Calculated properties

Task: estimate the LAK on r2SCAN geometries result for an In atom (neighbours O at 2.08, 2.19, 2.23, 2.27 and 2.34 Å; H at 1.84 Å; nearest metal In at 3.25 Å; 1.84 Å from the defect) at interstitial H (charge -1; as H on metal; nearest metals In at 1.8 Å, In at 2.1 Å, In at 2.8 Å, In at 2.8 Å and In at 2.8 Å) in amorphous In-Ga-Zn oxide (In:Ga:Zn = 10:1:1) (remark: such values missed their lab check, which had only other elements; a learned potential made the glass; usually not the lowest form at this charge).
Answer: C_Q(¹¹⁵In) -280 MHz and asymmetry η$_Q$ of the quadrupole coupling tensor 0.45

Task: estimate the DFT-r2SCAN result for an In atom (bonded to 5 O and 1 H; to 5 O without the defect; 1.92 Å from the defect) at interstitial H (charge -1; as H on metal; nearest metals In at 1.8 Å, In at 1.9 Å, Zn at 2.9 Å, In at 3.0 Å and Zn at 3.4 Å) in amorphous InZnO_x (In/Zn = 2/1) (remark: such values missed their lab check, which had only other elements; a learned potential made the glass; usually not the lowest form at this charge).
Answer: C_Q(¹¹⁵In) 65 MHz and asymmetry η$_Q$ of the quadrupole coupling tensor 0.80

Task: estimate the HSE06 on r2SCAN geometries result for an In atom (bonded to 6 O at 2.09 to 2.35 Å) in amorphous In-Zn oxide (In:Zn = 1:1) (defect-free, quenched sample 1) (remark: such values missed their lab check, which had only other elements; a learned potential made the glass).
Answer: C_Q(¹¹⁵In) -146 MHz

Task: estimate the DFT-r2SCAN result for an In atom (bonded to 5 O at 2.11 to 2.25 Å) in amorphous InZnO_x (In/Zn = 1/2) (defect-free, melt-quenched sample 1) (remark: such values missed their lab check, which had only other elements; a learned potential made the glass).
Answer: C_Q(¹¹⁵In) 257 MHz and asymmetry η$_Q$ of the quadrupole coupling tensor 0.66

Task: estimate the HSE06 on r2SCAN geometries result for an In atom (bonded to 4 O; 2.92 Å from the defect) at an O vacancy (charge 0; the missing O was bonded to 3 In and 1 Zn; nearest metals In at 1.7 Å, Zn at 2.0 Å, In at 2.5 Å, In at 2.9 Å and In at 2.9 Å) in low-density a-InGaZnO$_4$ (ρ = 5.53 g/cm³) (remark: such values missed their lab check, which had only other elements; a learned potential made the glass).
Answer: C_Q(¹¹⁵In) 187 MHz

Q: What does LAK on r2SCAN geometries give for an In atom (bonded to 5 O at 2.08 to 2.17 Å) in amorphous In-Ga-Zn oxide (In:Ga:Zn = 5:1:3) (defect-free, quenched sample 2) (remark: such values missed their lab check, which had only other elements; a learned potential made the glass; the sign means little, as η is near 1)?
A: The C_Q(¹¹⁵In) is -214 MHz.

Task: estimate the LAK on r2SCAN geometries result for an In atom (neighbours O at 2.03, 2.15, 2.16, 2.16, 2.38 and 2.55 Å; nearest metal Zn at 3.00 Å; 2.77 Å from the defect) at interstitial H (charge +1; as a hydroxyl; nearest metals In at 2.6 Å, In at 2.6 Å, In at 2.8 Å, In at 2.9 Å and In at 3.1 Å) in amorphous oxide with a metal composition of In:Ga:Zn = 3:1:1 (remark: such values missed their lab check, which had only other elements; a learned potential made the glass).
Answer: C_Q(¹¹⁵In) -302 MHz and asymmetry η$_Q$ of the quadrupole coupling tensor 0.67

Task: estimate the r2SCAN with semicore states result for an In atom (bonded to 5 O at 2.04 to 2.23 Å) in amorphous In-Ga-Zn oxide (In:Ga:Zn = 1:1:2) (defect-free, quenched sample 6) (remark: such values missed their lab check, which had only other elements; a learned potential made the glass).
Answer: C_Q(¹¹⁵In) -241 MHz

Task: estimate the HSE06 on r2SCAN geometries result for an In atom (bonded to 5 O; 3.41 Å from the defect) at interstitial H (charge +1; as a hydroxyl; nearest metals In at 2.6 Å, In at 2.7 Å, In at 2.8 Å, In at 2.9 Å and In at 3.1 Å) in amorphous In2O3 (remark: such values missed their lab check, which had only other elements; a learned potential made the glass).
Answer: C_Q(¹¹⁵In) -150 MHz

Q: What does LAK on r2SCAN geometries give for an In atom (bonded to 5 O; 2.93 Å from the defect) at an O vacancy (charge +2; the missing O was bonded to 2 In and 1 Ga; nearest metals Ga at 1.8 Å, In at 2.5 Å, In at 2.6 Å, In at 2.9 Å and In at 3.4 Å) in amorphous InGaO_x (In/Ga = 2/1) (remark: such values missed their lab check, which had only other elements; a learned potential made the glass; includes a lasting rearrangement of the glass)?
A: The C_Q(¹¹⁵In) is 198 MHz.

Task: estimate the HSE06 on r2SCAN geometries result for an In atom (bonded to 6 O; 3.74 Å from the defect) at an O vacancy holding one H (charge -1; as H on metal; the missing O was bonded to 1 In and 3 Zn; nearest metals In at 1.4 Å, Zn at 1.8 Å, Zn at 2.1 Å, Zn at 2.7 Å and Zn at 3.3 Å) in amorphous InZnO_x (In/Zn = 1/3) (remark: such values missed their lab check, which had only other elements; a learned potential made the glass; it may ionize in a larger cell; metals trap two of the electrons, and in HSE06 such forms are almost never as stable as charge +1).
Answer: C_Q(¹¹⁵In) 71 MHz

Q: What does DFT-r2SCAN give for an In atom (bonded to 5 O; to 6 O without the defect; 2.45 Å from the defect) at an O vacancy (charge 0; the missing O was bonded to 2 In and 1 Ga; nearest metals Ga at 1.5 Å, In at 1.8 Å, In at 2.5 Å, Ga at 3.4 Å and Zn at 3.5 Å) in amorphous oxide with a metal composition of In:Ga:Zn = 3:1:2 (remark: such values missed their lab check, which had only other elements; a learned potential made the glass)?
A: The C_Q(¹¹⁵In) is -220 MHz and the asymmetry η$_Q$ of the quadrupole coupling tensor is 0.11.

Q: What does LAK on r2SCAN geometries give for an In atom (bonded to 6 O; 3.51 Å from the defect) at interstitial H (charge -1; as a hydroxyl; nearest metals Ga at 2.5 Å, In at 2.6 Å, In at 2.8 Å, In at 2.9 Å and In at 3.0 Å) in amorphous InGaO_x (In/Ga = 1/1) (remark: such values missed their lab check, which had only other elements; a learned potential made the glass; metals trap two of the electrons, and in HSE06 such forms are almost never as stable as charge +1; includes a lasting rearrangement of the glass)?
A: The C_Q(¹¹⁵In) is 157 MHz.

Q: What does DFT-r2SCAN give for an In atom (bonded to 6 O at 2.03 to 2.49 Å) in amorphous oxide with a metal composition of In:Ga:Zn = 1:3:6 (defect-free, melt-quenched sample 4) (remark: such values missed their lab check, which had only other elements; a learned potential made the glass; the sign means little, as η is near 1)?
A: The C_Q(¹¹⁵In) is 356 MHz and the asymmetry η$_Q$ of the quadrupole coupling tensor is 0.99.

Q: What does DFT-r2SCAN give for an In atom (bonded to 6 O at 2.06 to 2.21 Å) in amorphous oxide with a metal composition of In:Ga:Zn = 2:1:1 (defect-free, melt-quenched sample 4) (remark: such values missed their lab check, which had only other elements; a learned potential made the glass)?
A: The C_Q(¹¹⁵In) is -153 MHz and the asymmetry η$_Q$ of the quadrupole coupling tensor is 0.48.

Task: estimate the DFT-r2SCAN result for an In atom (neighbours O at 2.06, 2.08, 2.18 and 2.36 Å; H at 1.73 Å; nearest metal Zn at 2.93 Å; 1.73 Å from the defect) at an O vacancy holding two H (charge 0; as two H on metals; the missing O was bonded to 2 In and 1 Zn; nearest metals In at 2.0 Å, Zn at 2.3 Å, In at 2.4 Å, Ga at 2.8 Å and Ga at 3.4 Å) in amorphous oxide with a metal composition of In:Ga:Zn = 3:2:1 (remark: such values missed their lab check, which had only other elements; a learned potential made the glass).
Answer: C_Q(¹¹⁵In) -443 MHz and asymmetry η$_Q$ of the quadrupole coupling tensor 0.64

Task: estimate the DFT-r2SCAN result for an In atom (bonded to 4 O; 3.24 Å from the defect) at interstitial H (charge +1; as a hydroxyl; nearest metals Zn at 2.6 Å, In at 2.7 Å, In at 2.7 Å, In at 2.9 Å and Zn at 2.9 Å) in amorphous In-Ga-Zn oxide (In:Ga:Zn = 5:1:6) (remark: such values missed their lab check, which had only other elements; a learned potential made the glass).
Answer: C_Q(¹¹⁵In) 289 MHz and asymmetry η$_Q$ of the quadrupole coupling tensor 0.74

Task: estimate the DFT-r2SCAN result for an In atom (bonded to 6 O at 2.08 to 2.36 Å) in amorphous oxide with a metal composition of In:Ga:Zn = 2:2:1 (defect-free, melt-quenched sample 3) (remark: such values missed their lab check, which had only other elements; a learned potential made the glass).
Answer: C_Q(¹¹⁵In) 164 MHz and asymmetry η$_Q$ of the quadrupole coupling tensor 0.38

Task: estimate the HSE06 on r2SCAN geometries result for an In atom (bonded to 6 O; 3.71 Å from the defect) at an O vacancy (charge 0; the missing O was bonded to 1 In and 3 Ga; nearest metals Ga at 1.4 Å, Ga at 1.5 Å, Ga at 2.4 Å, In at 2.4 Å and Ga at 3.2 Å) in amorphous oxide with a metal composition of In:Ga:Zn = 1:3:2 (remark: such values missed their lab check, which had only other elements; a learned potential made the glass).
Answer: C_Q(¹¹⁵In) 191 MHz

Task: estimate the HSE06 on r2SCAN geometries result for an In atom (bonded to 5 O; 3.21 Å from the defect) at an O vacancy holding two H (charge +2; as one H on metal and a hydroxyl; the missing O was bonded to 2 In, 1 Ga and 1 Zn; nearest metals In at 1.6 Å, Ga at 2.4 Å, In at 2.5 Å, Zn at 2.8 Å and In at 3.7 Å) in amorphous In-Ga-Zn oxide (In:Ga:Zn = 4:1:1) (remark: such values missed their lab check, which had only other elements; a learned potential made the glass).
Answer: C_Q(¹¹⁵In) 301 MHz

Task: estimate the LAK on r2SCAN geometries result for an In atom (bonded to 6 O; 2.65 Å from the defect) at an O vacancy (charge +2; the missing O was bonded to 2 In, 1 Ga and 1 Zn; nearest metals Zn at 2.0 Å, In at 2.2 Å, Ga at 2.3 Å, In at 2.6 Å and Zn at 3.1 Å) in amorphous In-Ga-Zn oxide (In:Ga:Zn = 4:2:3) (remark: such values missed their lab check, which had only other elements; a learned potential made the glass).
Answer: C_Q(¹¹⁵In) 135 MHz

Task: estimate the DFT-r2SCAN result for an In atom (bonded to 5 O; 2.66 Å from the defect) at interstitial H (charge +1; as a hydroxyl; nearest metals Ga at 2.4 Å, Ga at 2.5 Å, Ga at 2.6 Å, Ga at 2.6 Å and In at 2.7 Å) in amorphous oxide with a metal composition of In:Ga:Zn = 1:4:1 (remark: such values missed their lab check, which had only other elements; a learned potential made the glass).
Answer: C_Q(¹¹⁵In) -227 MHz and asymmetry η$_Q$ of the quadrupole coupling tensor 0.36

Q: What does HSE06 on r2SCAN geometries give for an In atom (bonded to 5 O; 3.66 Å from the defect) at an O vacancy holding one H (charge -1; as H on metal; the missing O was bonded to 3 In; nearest metals In at 1.9 Å, In at 2.0 Å, In at 2.4 Å, In at 2.7 Å and Zn at 4.0 Å) in amorphous In-Zn oxide (In:Zn = 5:1) (remark: such values missed their lab check, which had only other elements; a learned potential made the glass; the structure isn't a minimum in HSE06; it may ionize in a larger cell; metals trap two of the electrons, and in HSE06 such forms are almost never as stable as charge +1)?
A: The C_Q(¹¹⁵In) is -232 MHz.

Q: What does r2SCAN with semicore states give for an In atom (bonded to 6 O at 2.03 to 2.39 Å) in amorphous In-Ga-Zn oxide (In:Ga:Zn = 2:1:3) (defect-free, quenched sample 2) (remark: such values missed their lab check, which had only other elements; a learned potential made the glass; the sign means little, as η is near 1)?
A: The C_Q(¹¹⁵In) is 217 MHz.